First-principles data

According to ωB97M-V/C-PCM//B3LYP-D4, the aqueous cleavage of the Ti-N bond of TiF3-NH2 (a cluster model of the oxidised surface of a nitride of Ti) by acid hydrolysis with H3O⁺ (3 further explicit waters, etchant at 1 mol/L, hydrolysis) (remark: this method missed its lab check; the metal has fewer neighbors than in many solids, so may react far more easily than its film; the metal may hold too few waters; ωB97M-V's barriers on metals are below measured ones) has a largest free energy barrier at 25 °C measured from the reactants or any preceding minimum of 67.2 kJ/mol and a log10 of the reaction rate per bond in 1/s from the Eyring equation at 25 °C with 1 M etchant of 1.0.
According to r²SCAN-D4/SMD//B3LYP-D4, the wet-etch reaction in which NH3 in water breaks the Si-Si bond of silicon modeled as a Si(SiH3)2(OH)-SiH3 cluster (3 extra explicit H2O, [etchant] = 1 M, second alternative to the lowest path found, associative) (remark: this method missed its lab check; rough, as a constrained structure stands in for a saddle) has a largest free energy barrier at 25 °C measured from the reactants or any preceding minimum of 112.8 kJ/mol.
According to ωB97M-V/SMD//B3LYP-D4, the aqueous cleavage of the B-O bond of B(OH)F-OSi(OH)3 (a cluster model of borosilicate glass) by H2PO4⁻ (3 further explicit waters, etchant at 1 mol/L, an alternative to the lowest path found, associative path) (remark: this method missed its lab check; rough, as a constrained structure stands in for a saddle) has a largest free energy barrier at 25 °C measured from the reactants or any preceding minimum of 44.1 kJ/mol.
At the LC-ωPBE-D3(BJ)/SMD//B3LYP-D4 level, H3PO4 attack on a TaO(OH)2-OTaO(OH)2 cluster representing Ta2O5 with Ta–O bond rupture in aqueous medium (microsolvated by 4 additional H2O, etchant at 1 M, associative route (new group binds the metal first), not the lowest identified) (remark: this method missed its lab check; the vibrations don't confirm a saddle; the metal has fewer neighbors than in many solids, so may react far more easily than its film; the metal may hold too few waters; ωB97M-V's barriers on metals are below measured ones; forms with a further bridge, which can be much lower, were left out) shows a largest free energy barrier at 25 °C measured from the reactants or any preceding minimum of 62.4 kJ/mol.
According to LC-ωPBE-D3(BJ)/SMD//B3LYP-D4, the aqueous cleavage of the Si-N bond of Si(NH2)3-N(CH3)SiH3 (a cluster model of SiCN) by water (3 further explicit waters, in pure water, associative path) (remark: this method missed its lab check; ωB97M-V's Si-N barriers are far below those from measured etch rates) has a largest free energy barrier at 25 °C measured from the reactants or any preceding minimum of 82.6 kJ/mol and a lg(k/s⁻¹) per bond from Eyring theory in pure H2O at 25 °C of -1.7.
At the PBE0-D3(BJ)/SMD//B3LYP-D4 level, the aqueous cleavage of the Sc-N bond of Sc(OH)2(H2O)-NHSc(OH)2(H2O) (a cluster model of ScN) by HF (3 further explicit waters, etchant at 1 mol/L, a path on which the metal first binds the new group) (remark: this method missed its lab check; the metal has fewer neighbors than in many solids, so may react far more easily than its film; the metal may hold too few waters; ωB97M-V's barriers on metals are below measured ones; forms with a further bridge, which can be much lower, were left out) shows a largest free energy barrier at 25 °C measured from the reactants or any preceding minimum of 45.1 kJ/mol and a log10 of the reaction rate per bond in 1/s from the Eyring equation at 25 °C with 1 M etchant of 4.9.
According to ωB97M-V/C-PCM//B3LYP-D4, the aqueous cleavage of the Si-O bond of Si(OH)-O at a corner of the cube Si8O12, whose other corners bear H (a cluster model of SiO2) by HF with H3O⁺ (3 additional explicit water molecules, 1 M preassociated etchant, associative pathway) (remark: this method missed its lab check) has a largest free energy barrier at 25 °C measured from the reactants or any preceding minimum of 85.8 kJ/mol and a decadic logarithm of the Eyring–Polanyi rate per bond in s⁻¹ at 25 °C with the pre-formed etchant complex at 1 mol dm⁻³ of -2.2.
According to r²SCAN-D4/SMD//B3LYP-D4, the Si-O bond-breaking step in the wet etch of Si(CH3)2(OH)-OSiH3 (low-k organosilicate glass cluster model) by aqueous HF with HCl (3 additional explicit water molecules, 1 M preassociated etchant, associative pathway) (remark: this method missed its lab check) has a largest free energy barrier at 25 °C measured from the reactants or any preceding minimum of 65.8 kJ/mol and a decadic logarithm of the Eyring–Polanyi rate per bond in s⁻¹ at 25 °C with the pre-formed etchant complex at 1 mol dm⁻³ of 1.3.
According to ωB97M-V/SMD//B3LYP-D4, aqueous Hf-O scission with the HF/H3O⁺ pair as the etchant (HfF3-OHf(OH)3 cluster for HfO2) (explicit solvation by 3 further H2O, 1 mol/L etchant with its constituents already together, a pathway other than the lowest identified, initiated by coordination of the new group to the metal) (remark: this method missed its lab check; a structure keeps a stray imaginary mode; the metal has fewer neighbors than in many solids, so may react far more easily than its film; the metal may hold too few waters; ωB97M-V's barriers on metals are below measured ones; forms with a further bridge, which can be much lower, were left out) has a largest free energy barrier at 25 °C measured from the reactants or any preceding minimum of 52.3 kJ/mol.
According to LC-ωPBE-D3(BJ)/SMD//B3LYP-D4, the aqueous cleavage of the Si-O bond of Si-OH at a corner of the cage Si4O6, whose other corners bear H (a cluster model of SiO2) by acid hydrolysis with H3O⁺ (with 3 extra explicit water molecules and 1 M etchant, via an associative route) (remark: this method missed its lab check; probably too high, as the hydronium must stay beside the bond) has a largest free energy barrier at 25 °C measured from the reactants or any preceding minimum of 72.2 kJ/mol and a log10 of the reaction rate per bond in 1/s from the Eyring equation at 25 °C with 1 M etchant of 0.1.
At the ωB97M-V/C-PCM//B3LYP-D4 level, Hf–N bond breaking by HF(aq) aided by H3O⁺(aq) at an oxidized hafnium nitride surface (cluster model: Hf(OH)3-NHHf(OH)3) (3 extra explicit H2O, [preassociated etchant] = 1 M, via initial coordination of the entering group to the metal) (remark: this method missed its lab check; the metal has fewer neighbors than in many solids, so may react far more easily than its film; the metal may hold too few waters; ωB97M-V's barriers on metals are below measured ones; forms with a further bridge, which can be much lower, were left out) shows a largest free energy barrier at 25 °C measured from the reactants or any preceding minimum of 64.3 kJ/mol and a decadic logarithm of the Eyring–Polanyi rate per bond in s⁻¹ at 25 °C with the pre-formed etchant complex at 1 mol dm⁻³ of 1.5.
At the LC-ωPBE-D3(BJ)/SMD//B3LYP-D4 level, the aqueous cleavage of the Si-C bond of SiF3-C≡CH (a cluster model of a low-k film, as made or after a plasma) by water (3 further explicit waters, in pure water, associative path) (remark: this method missed its lab check) shows a largest free energy barrier at 25 °C measured from the reactants or any preceding minimum of 84.1 kJ/mol and a lg(k/s⁻¹) per bond from Eyring theory in pure H2O at 25 °C of -1.9.